Calculated properties

[r2SCAN meta-GGA] V2NiSi in P42/mmc, no. 131: ρ = 6.48 g/cm3, E_coh = 5.11 eV/atom, N(E_F) = 0.709 per eV per atom
[r2SCAN meta-GGA] ZnB4S7 in C2, no. 5: ρ = 3.08 g/cm3, energy above the convex hull of competing phases = 102 meV/atom, E_coh = 4.39 eV/atom